Computed values

According to r²SCAN+rVV10, C₄H₁₃NO₆P₂Zn (space group P-1, No. 2) has a bulk modulus of 24 GPa.
According to r²SCAN, Ag1 Pt12 Sb3 (space group P4/mmm, No. 123) has an interband ε2 (3 eV) of 20 and an interband ε2 (5 eV) of 7.6.
According to r²SCAN, B1 Ba1 O4 Y1 (space group P2₁/m, No. 11) has a bulk over shear modulus of 3.00, a longitudinal sound speed of 4.59 km/s, a transverse sound speed of 2.20 km/s, a mean sound speed of 2.48 km/s, a Debye temperature of 315 K and a minimum lattice thermal conductivity of 0.91 W/(m K).
According to r²SCAN, Ga1 N1 Sb1 Sc4 (space group Cmcm, No. 63) has a formation energy of -1.2 eV per atom.
According to r²SCAN, Ca6 Si1 Zn5 (space group Cmmm, No. 65) has an elastic constant (C44) of 37.7 GPa, an elastic constant (C55) of 37.9 GPa and an elastic constant (C66) of 16.2 GPa.
At the HSE level, C₃₀H₃₈S₁₂ (space group P-1, No. 2) shows a calculated band gap of 2.4 eV.
According to r²SCAN+U, BiMn2O2(PO4) (space group Pnma) has an electrons per atom (filled shells, Bi 6s) of 1.7, a band centre from the valence band top (filled shells, Bi 6s) of -9.31 eV, an electrons per atom (filled shells, Bi 6p) of 1.4, a band centre from the valence band top (filled shells, Bi 6p) of -4.39 eV, an electrons per atom (filled shells, Mn 3d) of 5.2 and a band centre from the valence band top (filled shells, Mn 3d) of -2.67 eV.
According to r²SCAN, La3 O7 Sb1 (space group P-1, No. 2) has an elastic constant (C44) of 62.4 GPa, an elastic constant (C55) of 78.9 GPa, an elastic constant (C66) of 58.1 GPa, an elastic constant (C14) of 3.8 GPa, an elastic constant (C15) of -0.9 GPa and an elastic constant (C16) of 0.5 GPa.
At the r²SCAN level, Ag2CuSnS4 (space group I-4) shows a states at Fermi level with spin-orbit coupling of 0.65 per eV per atom.
At the r²SCAN level, Eu1 F6 Fr3 (space group R-3m, No. 166) shows an energy above hull of 0.0 meV/atom, a density of 5.70 g/cm³ and a formation energy with spin-orbit coupling of -3.295 eV/atom.
At the HSE level, Sr2BiNiO6 (space group I4/m) shows a calculated band gap of 0.9 eV.
At the r²SCAN+U level, LiCuCo3O8 (space group C2/m) shows a magnetic moment of 0.1 μB per atom.
According to r²SCAN, Hf2NbPd9 (space group P4/mmm) has a magnetic moment of 0.1 μB per atom.
According to r²SCAN, Mn2 Mo1 P4 W1 (space group P-6m2, No. 187) has a log moment slope with log volume of 1.93 and a hydrostatic bulk modulus of 146 GPa.
According to r²SCAN, Eu5 O12 Re2 (space group C2/m, No. 12) has a calculated band gap with spin-orbit coupling of 0.00 eV.
At the r²SCAN level, MgNiGe2 (space group Cmcm) shows a nearest neighbours (Ni–Ge) of 2.46 Å and a nearest neighbours (Mg–Ni) of 2.62 Å.
At the r²SCAN+rVV10 level, K2 Na1 P1 (space group P6₃/mmc, No. 194) shows a calculated band gap of 0.8 eV.
At the r²SCAN level, Al1 C1 Ta1 Zr1 (space group P-6m2, No. 187) shows a states at Fermi level with spin-orbit coupling of 0.40 per eV per atom and a cohesive energy with spin-orbit coupling of 6.75 eV/atom.
According to r²SCAN, Ag1 Au6 Zn2 (space group P-62m, No. 189) has a field gradient Vzz (Ag) of 3.67 ×10²¹ V/m², a field gradient's asymmetry (Ag) of 0.00, a field gradient Vzz (Zn) of 4.82 ×10²¹ V/m², a field gradient's asymmetry (Zn) of 0.00, a quadrupole coupling size (Zn) of 14.2 MHz and a highest NQR line (Zn) of 4.26 MHz.
At the r²SCAN level, Ag2 Ca5 Sb1 (space group I4/mcm, No. 140) shows a volume of 30 Å³ per atom.
According to r²SCAN, As2 Cu1 Hf1 (space group P4/nmm, No. 129) has a colour CIELAB (L*) of 77, a colour CIELAB (a*) of 2, a colour CIELAB (b*) of 4 and a colour CIELAB (C*) of 4.
According to r²SCAN+U, SmMn(SeO3)2Cl (space group P-1) has an electrons per atom (filled shells, Sm 5d) of 1.1, a band centre from the valence band top (filled shells, Sm 5d) of -3.82 eV, an electrons per atom (filled shells, Mn 3d) of 5.2, a band centre from the valence band top (filled shells, Mn 3d) of -2.31 eV, an electrons per atom (filled shells, Se 4p) of 2.1 and a band centre from the valence band top (filled shells, Se 4p) of -5.44 eV.
At the r²SCAN+U level, Cs1 Cu2 F7 Tl2 (space group I4/mmm, No. 139) shows an electrons per atom (filled shells, Cs 5p) of 5.9, a band centre from the valence band top (filled shells, Cs 5p) of -5.48 eV, an electrons per atom (filled shells, Tl 6s) of 1.8, a band centre from the valence band top (filled shells, Tl 6s) of -2.21 eV, an electrons per atom (filled shells, Tl 6p) of 0.5 and a band centre from the valence band top (filled shells, Tl 6p) of -3.04 eV.
At the r²SCAN level, Al1 F6 In1 Zn1 (space group Imma, No. 74) shows a hydrostatic bulk modulus of 55.4 GPa.
At the r²SCAN level, CsCmW₂O₈ (space group C2/c, No. 15) shows a mean Bader basin volume (Cs) of 29.1 Å³, a mean Bader basin volume (Cm) of 17.0 Å³, a mean Bader basin volume (W) of 9.2 Å³ and a mean Bader basin volume (O) of 13.3 Å³.
According to r²SCAN, Au2 Ir1 La4 Rh1 (space group P2/m, No. 10) has a colour CIELAB (L*) of 77, a colour CIELAB (a*) of 7, a colour CIELAB (b*) of 10 and a colour CIELAB (C*) of 13.
At the r²SCAN+rVV10 level, RbMgAsCl6 (space group P312) shows a volume of 29 Å³ per atom.
According to r²SCAN, Ba1 Mg10 Zn2 (space group Fmmm, No. 69) has a states at the Fermi level of 0.39 per eV per atom.
According to r²SCAN, Os2 P2 Yb1 (space group I4/mmm, No. 139) has a band centre from the Fermi level (filled shells, P 3p) of -5.97 eV.
At the r²SCAN level, Ag1 Ga1 Zr1 (space group P-62m, No. 189) shows a unscreened plasma energy of free electrons of 2.03 eV, a least unscreened plasma energy over polarisations of 1.69 eV, a lowest plasmon of 14.13 eV, a sunlight absorbed by an opaque piece of 45 %, a daylight through a 10 nm film of 20 % and a width of hyperbolic range of 0.00 eV.
At the r²SCAN level, Al1 Ca6 Ga5 (space group Cmmm, No. 65) shows an elastic constant (C11) of 91.4 GPa, an elastic constant (C12) of -0.5 GPa, an elastic constant (C13) of 34.4 GPa, an elastic constant (C22) of 93.2 GPa, an elastic constant (C23) of 33.2 GPa and an elastic constant (C33) of 57.9 GPa.
At the r²SCAN level, Al1 Ca2 O6 Pd1 (space group P2₁/c, No. 14) (remark: metallic, and in good metals electrons carry most of the heat) shows a bulk over shear modulus of 2.13, a longitudinal sound speed of 7.80 km/s, a transverse sound speed of 4.19 km/s, a mean sound speed of 4.68 km/s, a Debye temperature of 631 K and a minimum lattice thermal conductivity of 1.8 W/(m K).